Simulation summary

1. AgMgInSe3 [Cm]: r2SCAN+rVV10 and r2SCAN ⟨ε_∞⟩ 6.38
2. BiSbTe3 [R3m, No. 160]: r2SCAN+rVV10 and r2SCAN ⟨ε_∞⟩ 29.45
3. SrCa3Si2 [Pmc21]: r2SCAN ⟨ε_∞⟩ 12.37
4. Ag2HgGeS4 [I-42m]: r2SCAN ⟨ε_∞⟩ 7.87
5. AgCdInS3 [Cm, No. 8]: r2SCAN+rVV10 and r2SCAN ⟨ε_∞⟩ 6.39
6. O3Sr2Zn [C2/c, No. 15]: r2SCAN ⟨ε_∞⟩ 3.70, average static dielectric constant 14.9, mean polar optical phonon energy 53 meV, mean phonon frequency 32 meV
7. AsSeTe [C2/m, No. 12]: r2SCAN+rVV10 and r2SCAN ⟨ε_∞⟩ 20.79
8. rhombohedral bismuth(III) telluride [R-3m, No. 166]: r2SCAN+rVV10 and r2SCAN ⟨ε_∞⟩ 24.24; vs measured: electronic permittivity 50 (along c)